Computed values

crystal; space group; case; lab value; theory; result
Mg3S2Se; #156; substitutional Te impurity at the S site (TeS) (site 2 of 2), 1 in 8; -; DFT (LDA); "cell length a 4.070 angstrom; lattice constant c 9.966 angstrom; mean dopant-site bond length (CN = 4) 2.687 angstrom; volumetric strain based on volume per atom 3.349 %"
alpha-germanium; -; -; shear modulus = 56.6 GPa (diamond, isotropic polycrystal average), Young's modulus = 136 GPa (diamond, isotropic polycrystal average), C11 = 129 GPa (cubic, single crystal, 298 K), C12 = 48.8 GPa (diamond structure, elastic wave velocity), C44 = 66.7 GPa (cubic, single crystal); DFT (LDA); "density of states within about 0.4 eV of the Fermi energy 0.033 states/eV per atom; polycrystalline shear modulus in the Voigt-Reuss-Hill approximation 47.59 GPa; Young's modulus (Voigt–Reuss–Hill average) 115.9 GPa; c11 114.7 GPa; c12 45.45 GPa; c44 58.90 GPa"
titanium aluminide(010) surface; #12; 4.4 Å film; -; DFT (r2SCAN); density of states within about 0.2 eV of the Fermi energy 0.821 states/eV per atom
InGaN2; #160; neutral Ga vacancy (VGa), 28-atom cell; -; DFT (r2SCAN); "total magnetization of the cell 3.001 Bohr magnetons; largest atomic spin magnetic moment 0.572 Bohr magnetons"